Q: What does PBEsol ΔSCF on HSE06 geometries give for an N atom (bonded to 2 Al at 1.85 to 1.87 Å and 2 Ga at 1.91 to 1.98 Å; 0.9 Å into the Al0.25Ga0.75N from the interface at the N face (000-1) of Al0.25Ga0.75N) in a stack of Al$_{0.25}$Ga$_{0.75}$N/SiO$_{2}$ heterostructure formed on the polar surfaces of Al$_{0.25}$Ga$_{0.75}$N (remark: atoms' shifts narrowly missed their lab check; one small model of the interface)?
A: The N 1s core-level shift with respect to the mean binding energy in the Al$_{0.25}$Ga$_{0.75}$N interior is -0.21 eV, the initial-state N 1s binding-energy shift with respect to the average line position in the Al$_{0.25}$Ga$_{0.75}$N interior is -0.63 eV and the final-state screening component of the N 1s XPS shift from the mean line in the bulk-like region of the Al$_{0.25}$Ga$_{0.75}$N is 0.42 eV.

Q: What does binary-encounter-Bethe (BEB) theory on Hartree-Fock orbitals with an ωB97M-V threshold give for gaseous [LiF]2 (name: lithium fluoride dimer) (remark: not checked against measurements; its ionization threshold is unsure)?
A: The k$_{ion}$ (Maxwellian electrons, k$_{BT}$ = 2 eV) is 4.6e-17 m³/s, the k$_{ion}$ (Maxwellian electrons, k$_{BT}$ = 3 eV) is 5.3e-16 m³/s, the k$_{ion}$ (Maxwellian electrons, k$_{BT}$ = 5 eV) is 4.4e-15 m³/s and the k$_{ion}$ (Maxwellian electrons, k$_{BT}$ = 10 eV) is 2.7e-14 m³/s.

Task: estimate the ωB97X-D3(BJ) result for an intermediate of the gas-phase ligand exchange MoO2I2 + AlH3 → MoH(O)2I + AlH2I (singlet, with both the old and the new bonds).
Answer: d(Al–I) for the bond formed by the reaction 2.58 Å and Mayer bond order of the new Al–I bond made by the reaction 0.68

Q: What does B2GP-PLYP-D3(BJ)//ωB97X-D3(BJ) give for the gas-phase dissociative ionization e⁻ + IrCp(C2H4)(CO) → IrCp(C2H4) + CO⁺ + 2 e⁻ (remark: not checked against measurements)?
A: The minimum energy thermochemically required for the reaction at 0 K is 16.87 eV.